Simulation summary

1. the reaction C2H6* → C2H5* + H* on Si-terminated MnP-type RhSi(011) (axes b < a < c): rev-vdW-DF2 transition-state C–H bond length for the bond being broken 1.44 angstrom, absolute value of the transition-state imaginary frequency, frozen slab 1220 cm-1, net charge on the adsorbate at the saddle point (Bader partitioning) -0.30 e, zero-point vibrational energy correction to the forward reaction barrier -0.14 eV
2. the gas-phase dissociative electron attachment e⁻ + CHF2I → CHF2⁻ + I: B2GP-PLYP-D3(BJ)//ωB97X-D3(BJ) (remark: not checked against measurements) thermodynamic energy threshold E_thr at 0 K 1.53 eV
3. gas-phase addition pathway from CrO2Cl2 + CH3OH to CrO(CH3O)(OH)Cl2: PBE0-D3(BJ)//ωB97X-D3(BJ) (remark: not checked against measurements) activation enthalpy at 298 K relative to the separated reactants on the singlet surface 118.0 kJ/mol
4. SiO2 (amorphous, densified), one Ne atom, lowest-energy site in one cell, centered 2.8 Å from the nearest atom of the pristine glass, shortest contact Ne–O 2.83 Å: rev-vdW-DF2 on r2SCAN+rVV10 geometries (remark: not checked against measurements; the glass is a bond-switching model) ΔE_sol (free gas → dissolved state, negative if exothermic) -0.07 eV
5. single Ni atom on freestanding pristine monolayer 1T-PtSe2: rev-vdW-DF2 on r2SCAN+rVV10 geometries (remark: not checked against measurements; may not be converged) trans-sheet penetration energy barrier measured from the as-landed position 1.28 eV
6. H-covered Si(110), reaction Si3H8(g) + H* → SiH3* + Si2H6(g) (exchange with a surface group; the molecule's Si atom gives one of its own H atoms to the leaving group, and takes the surface's) at a surface Si atom, lateral cell area of 1.25 nm²: transition-state theory on ωB97M-V//r2SCAN+rVV10 with a CCSD(T) cluster correction (remark: not checked against measurements) lg(r/s⁻¹) per free surface site, gas → TS, 1 Torr, 400 °C -10.2, lg(r/s⁻¹) per free surface site, gas → TS, 1 Torr, 600 °C -7.5, lg(r/s⁻¹) per free surface site, gas → TS, 1 Torr, 800 °C -5.8, lg(r/s⁻¹) per free surface site, gas → TS, 1 Torr, 1000 °C -4.6, log10 of the surface reaction rate constant in s⁻¹, starting from the adsorbed state, at 400 °C -1.8, log10 of the surface reaction rate constant in s⁻¹, starting from the adsorbed state, at 600 °C 1.4
7. a-Ga-Zn-O (cation ratio Ga:Zn = 2:1), O atom (bonded to 2 Ga and 1 Zn; 3.26 Å from the defect) (the lower in coupling of 2 such) at an O vacancy (charge +2; the missing O was bonded to 3 Ga; nearest metals Ga at 2.4 Å, Ga at 2.5 Å, Ga at 2.6 Å, Ga at 2.8 Å and Zn at 3.0 Å): HSE06 on r2SCAN geometries (remark: such values missed their lab check; a learned potential made the glass; includes a lasting rearrangement of the glass) electric quadrupole coupling constant C_Q of the O-17 nucleus 3.34 MHz
8. one Sn atom on a free-standing InSe monolayer missing one Se atom from its upper face: RPBE on r2SCAN+rVV10 geometries (remark: not checked against measurements; assumes that the spin changes freely) activation energy for penetration of the sheet from its lowest-energy site 1.97 eV
9. the reaction SiOC(CH3)(CHC(CH3)(O))* → acac* + Si* on Mo(321), acac: acetylacetonate: harmonic transition-state theory on RPBE//rev-vdW-DF2 log10(kf/s⁻¹) at 200 °C 12.8, log10(kf/s⁻¹) at 300 °C 12.7, log10(kf/s⁻¹) at 400 °C 12.7, log10 of the reverse rate constant in s⁻¹ at 300 °C, per site at unit coverages 7.6
10. Ga adatom on freestanding h-BN monolayer with a one-ring, six-atom pore, 6 rim atoms each bonded to one H, adsorbed state, relaxed: r2SCAN+rVV10 Bader charge on the Ga atom 0.24 e, local magnetic moment on the Ga atom from Hirshfeld partitioning 0.56 μ_B, N↑ − N↓ 1 μ_B, r_min(Ga–H) 2.07 angstrom, r_min(Ga–B) 2.48 angstrom
11. isolated neutral O–W atom pair, lowest electronic state found, unrestricted calculation: scalar-relativistic Hartree-Fock (remark: unlike r2SCAN's) net number of unpaired spins at a separation of 1.5 Å 2
12. amorphous Si3N4 with 4.3 NH2 and 4.3 NH per nm², full inhibitor layer of phenol (bound by phenol → C6H5O* + H*, opening a bond of the surface), 1.16 nm² cell, 1.7 molecules per nm²: optB88-vdW//r2SCAN+rVV10 (remark: r2SCAN+rVV10 missed its lab check on layers' densities and losses; one patch of a glass that a learned potential made; sensitive to the site; the slab has a lower form) mean reaction energy, ΔE_rxn, per molecule -1.85 eV, adsorption reaction energy of the weakest-bound molecule in the layer (negative = exothermic) -1.89 eV